Formula	Symmetry	System	Theory	Remark	Result
Sr3PtO4	I4/mmm	on the lattice of Ba3PtO4	HSE06	without LO-TO splitting	highest zone-center phonon 582 cm⁻¹
Ca4Al3GaO10	C2/m	-	PBEsol	-	computed band gap 3.33 eV
CaMg3Ta2N6	P1	-	SCAN	-	computed band gap 3.37 eV
PdCu2	C2/m	+1.2% [100] uniaxial strain	r2SCAN	without LO-TO splitting	highest zone-center phonon 240 cm⁻¹
Au2CdSnS4	I-42m	-	HSE06	-	electron effective mass 0.06 electron masses
CrHfAs2	P-3m1	-2% biaxial strain in the (0001) plane	LDA	-	density of states within about 0.4 eV of the Fermi level 0.569 states/eV per atom; largest spin moment on one atom 2.610 μB
W2RuAg	Cmmm	-	HISS	-	density of states within about 0.2 eV of the Fermi level 0.395 states/eV per atom
MgY2ScP	P4/mmm	-	SevenNet-0 (machine-learned potential)	-	shear modulus (Hill average) 22.56 GPa; Young's modulus (Hill average) 59.64 GPa; elastic constant C11 137.1 GPa; elastic constant C12 23.29 GPa; elastic constant C13 16.21 GPa; elastic constant C33 118.2 GPa
In3AlP3As	Amm2	-2.4% biaxial strain in the (010) plane	r2SCAN+D3(BJ)-ATM	-	energy relative to the unstrained cell 12.79 meV/atom; mean in-plane stress, positive in tension -3.488 GPa
Ta5Mo3	P4/mmm	-	MACE-MPA-0 (machine-learned potential)	-	shear modulus (Hill average) 71.87 GPa; Young's modulus (Hill average) 196.8 GPa; elastic constant C11 417.1 GPa; elastic constant C12 167.1 GPa; elastic constant C13 168.7 GPa; elastic constant C33 418.6 GPa
IrAg2CuAl4	P3m1	-	HSE06	-	computed band gap 0.00 eV
Ca2AsPS6	R3	+1% isotropic strain within the (0001) plane	MACE-MPA-0+D3(BJ) (machine-learned potential)	without LO-TO splitting	highest zone-center phonon 512 cm⁻¹